tetragonal LiCa2PSe [P4/mmm, #123] / HSE / theoretical band gap: 2.04 eV
orthorhombic ZrCu2Ni2Ga [Imm2, #44] / r²SCAN / volume: 13.2 Å³/atom
tetragonal NaCa2BiO [P4/mmm, #123] / SOGGA / theoretical band gap: 0.51 eV
tetragonal Hf5Pd [P4/mmm, #123] / HSE / bulk modulus: 116 GPa
tetragonal Li3CuCl4 [I-42m, #121] / r²SCAN / bulk modulus: 31 GPa
tetragonal GaB4P4Sb [I-4, #82] / GGA-PBEsol / electron effective mass: 0.31 m_e
tetragonal RbInS2 [I-4m2, #119] / LMBJ (remark: doubtful) / hole mass (harmonic mean over directions): 1.686 m_e
tetragonal BaTiN2 [P4/nmm, #129] / HISS / theoretical band gap: 2.43 eV
tetragonal Mn2Fe4Al3In3 [I4/mmm, #139] / r²SCAN (remark: without LO-TO splitting) / highest zone-center phonon: 299 cm-1
Ge4AsP3 [I4mm] / SevenNet-0 (machine-learned potential) / shear modulus (Hill average): 18.38 GPa / Young's modulus (Hill average): 50.54 GPa / elastic constant C11: 153.1 GPa / elastic constant C12: 20.66 GPa / elastic constant C13: 47.01 GPa / elastic constant C33: 82.17 GPa
rhombohedral CaPdAuZn [R3m, #160] / r²SCAN / resistivity times mean free path, ρλ (in the basal plane): 10.98 10⁻¹⁶ Ω m²
monoclinic ScInAl2N4 [P2/m, #10] / M06 / theoretical smallest direct gap: 3.923 eV
AuGaTeSe [I212121] / PET-OMat-S (machine-learned potential) / highest zone-centre vibration of the computed cell: 202.0 cm⁻¹
tetragonal Sr3CaCl8 [I4/mmm, #139] / HSE12s (remark: doubtful) / electron effective mass: 0.44 m_e
Zn2NI [P63/mmc], at 0.5 GPa / DFT-LDA / theoretical band gap: 0.00 eV
orthorhombic ErWO4 [Cmmm, #65] / PET-OMat-S (machine-learned potential) (remark: without LO-TO splitting) / highest zone-center phonon: 782 cm-1